| compound | symmetry | case | functional | remark | result |
|---|---|---|---|---|---|
| HfSn2SiO8 | P2, No. 3 | - | r2SCAN meta-GGA | - | CBM effective mass 0.34 mₑ |
| Sn8AuSb | C222, No. 21 | biaxially strained by +1.5% in the (001) plane | DFT (PBE) | - | density of states within about 0.2 eV of the Fermi energy 0.491 states/eV per atom; strain energy 2.421 meV/atom; mean biaxial stress (tension positive) 0.881 GPa |
| Fe2CaS4 | I41/amd, No. 141 | - | DFT (PBE) | - | average volume per atom 18.5 Å³ per atom |
| silicon phosphide (SiP) | - | 2D form, ε_biax = -2% in plane | DFT (PBEsol) | - | electron affinity (EA) 3.91 eV |
| CoAl | P63/mmc | - | DFT (PBEsol) | doubtful | Fermi velocity averaged over the Fermi surface 3.067 10⁵ m/s |
| CoFeCrScO6 | R3, No. 146 | shear strain of +0.75% between the [1-100] and [0001] directions | HSE06 hybrid DFT | - | largest atomic spin magnetic moment 3.999 μ_B |
| Mn2Pb3O7 | I4/mmm, No. 139 | - | PBE+U | - | average volume per atom 13.2 Å³ per atom |
| InCaAs | P-62m, No. 189 | - | DFT (PBE) | without LO-TO splitting | highest phonon wavenumber at q = 0 (without LO–TO splitting) 154 cm⁻¹ |
| Mn2FeCo | Pmm2 | -1% uniaxial strain along [001] | DFT (PBEsol) | doubtful | density of states within about 0.2 eV of the Fermi energy 1.104 states/eV per atom; Fermi velocity averaged over the Fermi surface 2.838 10⁵ m/s; strain energy 1.438 meV/atom; longitudinal stress in uniaxial tension (+) or compression (−) -4.721 GPa |
| FePtNi2 | Pmm2 | -4.5% biaxial strain in the (001) plane, other dimensions held | DFT (PBE) | - | mean distance to the closest neighbouring atom 2.458 Å; shortest bond length from Fe to its first coordination sphere 2.423 Å; maximum distance from Fe to its first-shell neighbors 2.670 Å |
| Si7C | Amm2, No. 38 | biaxially strained by -1.2% in the (001) plane | PET-OMat-S (machine-learned potential) | - | strain energy 2.735 meV/atom; mean biaxial stress (tension positive) -1.995 GPa |
| GeSnS2Se2 | - | sheet, +2.4% biaxial strain in its plane | HSE06 hybrid DFT | - | electron affinity (EA) 5.47 eV |